Computed values

| Crystal | Symmetry | Theory | Lowest ω_opt(Γ) (< 0 if imaginary) [1/cm] |
|---|---|---|---|
| Hf₃SiN | Cmcm | DFT (PBEsol) | 98.43 |
| Mg3RuPd2Sn3 | P-62m | PET-MAD-S 1.6 (machine-learned potential) | 92.93 |
| RuCuZn2 | Fm-3m | DFT (PBEsol) | 166.9 |
| CrTa₂Se₆ | C2/m | rVV10 | 49.54 |
| Mo₈V | I4/mmm | SevenNet-0 (machine-learned potential) | 91.23 |
| GaCu₂Y₃Mg₃ | P6̄2m | PET-OMat-S (machine-learned potential) | 83.80 |
| ZrIrP | P-62m | DFT (PBEsol) | 66.46 |
| Hf4NbC5 | I4/m | DFT (PBEsol) | 161.6 |
| Ti2In2N | R-3m | DFT (PBEsol) | 55.27 |
| La5Au | P4/mmm | SevenNet-0 (machine-learned potential) | 18.87 |
| Ga₂In₂Se₃Te | Pm | rVV10 | 17.16 |
| SnAgMg | F4̄3m | PET-MAD-S 1.6 (machine-learned potential) | 140.9 |
| FeSc₅ | C2/m | DFT (PBEsol) | 98.78 |
| In₂TeSe | R3̄m | GAM | -47.18 |
| NiPd | P3m1 | SevenNet-l3i5 (machine-learned potential) | 40.05 |
| AlCu₂Ni | I4̄m2 | EAM (force field) | 158.9 |
| AgPdZrMg | F4̄3m | DFT (PBEsol) | 81.50 |
| RhIr₂La₄ | C2/m | PET-OMat-S (machine-learned potential) | 40.35 |
| Ni₆Sc₂B | Fm3̄m | DFT (PBEsol) | 117.8 |
| Y₄MgTe₅ | I4/m | DFT (PBEsol) | 16.26 |
| InAuNi₂ | I4̄m2 | DFT (PBEsol) | 122.7 |
| Sn₂Al₃CoZr₃ | P6̄2m | MACE-MPA-0 (machine-learned potential) | 97.43 |
| ZnHgMgS₃ | Imm2 | PET-OMat-S+D3(BJ) (machine-learned potential) | 35.85 |
| Cu₆Pt | I4/mmm | DFT (PBEsol) | 78.48 |
| FeLiCl₄ | I4̄ | DFT-LDA | 63.39 |
| GaNi₃Te₂ | P6₃/mmc | rVV10 | 20.36 |
| InGa2B2P5 | R3m | PET-OMAD-S+D3(BJ) (machine-learned potential) | 52.16 |
| SnRu₅Hf₄ | P4/mmm | DFT (PBEsol) | 51.53 |
| Ta₄CS₅ | C2/m | PET-OMAD-S (machine-learned potential) | 76.88 |
| SrLa4 | I4/mmm | PET-OMat-S (machine-learned potential) | 35.74 |
| Ag₂Ca₃F₈ | P2/m | SevenNet-0 (machine-learned potential) | 27.80 |
| IrMnTiGe | F4̄3m | DFT (PBEsol) | 201.6 |